Simulation summary

CuAu4Si [P-1, triclinic] | r2SCAN | states at the Fermi level 0.26 per eV per atom
NiFeCr4S8 [F-43m, cubic] | r2SCAN | states at the Fermi level 0.070 per eV per atom